Computed values

At the DFT-PBEsol level, Ru2Co2NiAl5(010) surface (Amm2) (t_film = 6.1 Å) shows a surface energy σ of 2.45 J/m².

According to PET-OMat-S (machine-learned potential), the (001) surface of Hf5C4N (I4/m) (9.2 Å film) has a surface energy σ of 1.63 J/m².

According to DFT (r2SCAN), CaAuSb(10-10) surface (P63mc) (t_film = 4.0 Å) has a surface energy σ of 0.75 J/m².

According to DFT (r2SCAN), Bi2SO6(001) surface (C2/c) (t_film = 11.7 Å) has a surface energy σ of 0.44 J/m².

According to DFT (r2SCAN), Hf2RhZn(110) surface (P4/mmm) (t_film = 4.6 Å) has a surface energy σ of 1.81 J/m².

At the hybrid DFT (HSE06) level, Ru2Co3(001) surface (Immm) (t_film = 12.6 Å) (remark: doubtful: it includes the strain energy of another functional's geometry) shows a surface energy σ of 2.59 J/m².

According to hybrid DFT (HSE06), PtAg5(10-10) surface (P-62m) (t_film = 8.5 Å) (remark: doubtful: it includes the strain energy of another functional's geometry) has a surface energy σ of 0.90 J/m².

At the r²SCAN+SOC level, PdCuAl2(110) surface (Fm-3m) (t_film = 8.5 Å) (remark: doubtful: it includes the strain energy of another functional's geometry) shows a surface energy σ of 1.26 J/m².

According to r²SCAN+D4, antifluorite K2Po(111) surface (t_film = 19.1 Å) (remark: doubtful: it includes the strain energy of another functional's geometry) has a surface energy σ of 0.16 J/m².

According to SevenNet-l3i5 (machine-learned potential), Ir3Se2Te4(100) surface (C2/m) (t_film = 9.7 Å) has a surface energy σ of 0.42 J/m².

According to EAM (force field), Fe3Ni(010) surface (Immm) (t_film = 9.8 Å) has a surface energy σ of 1.61 J/m².

At the MS-B86bl level, VRh(101) surface (P4/mmm) (t_film = 10.8 Å) (remark: doubtful: the cells may differ in a second way, such as a distortion that only some of them made, so their differences needn't come from the stated change) shows a surface energy σ of 2.36 J/m².

At the DFT (r2SCAN) level, Mn3N(11-20) surface (P-6m2) (t_film = 5.1 Å) (remark: doubtful) shows a surface energy σ of 1.24 J/m².

According to SG4, Ta3In(110) surface (P4/mmm) (t_film = 9.6 Å) has a surface energy σ of 2.19 J/m².

At the DFT (r2SCAN) level, the (10-10) surface of Y3Pt2AgIn3 (P-62m) (6.7 Å film) shows a surface energy σ of 1.42 J/m².

According to hybrid DFT (HSE06), BaMgAuAg(11-20) surface (R3m) (t_film = 7.1 Å) (remark: doubtful: it includes the strain energy of another functional's geometry) has a surface energy σ of 0.61 J/m².

At the HISS level, AlBP2(100) surface (Pmn21) (t_film = 12.1 Å) (remark: doubtful: it includes the strain energy of another functional's geometry) shows a surface energy σ of 0.60 J/m².

At the DFT-PBEsol level, Hf4MnRh3(110) surface (P4/mmm) (t_film = 6.8 Å) shows a surface energy σ of 2.02 J/m².

According to MS1, Nb8Ir(100) surface (I4/mmm) (t_film = 14.5 Å) (remark: doubtful: it includes the strain energy of another functional's geometry) has a surface energy σ of 2.88 J/m².

At the hybrid DFT (HSE06) level, MnCo3B2(110) surface (Fmm2) (t_film = 7.2 Å) (remark: doubtful: it includes the strain energy of another functional's geometry) shows a surface energy σ of 2.01 J/m².

At the BEEF-vdW level, Ir2NiO6(001) surface (P42/mnm) (t_film = 13.9 Å) (remark: doubtful: it includes the strain energy of another functional's geometry) shows a surface energy σ of 2.22 J/m².

According to vdW-DF3-opt2, BaYAgSe3(110) surface (Cmcm) (t_film = 8.1 Å) (remark: doubtful: it includes the strain energy of another functional's geometry) has a surface energy σ of 0.72 J/m².

According to hybrid DFT (HSE06), the (11-20) surface of NbW2AlN4 (P3m1) (6.0 Å film) (remark: doubtful: it includes the strain energy of another functional's geometry) has a surface energy σ of 1.30 J/m².

According to DFT-PBEsol, MoIr5(100) surface (C2/m) (t_film = 12.2 Å) has a surface energy σ of 3.35 J/m².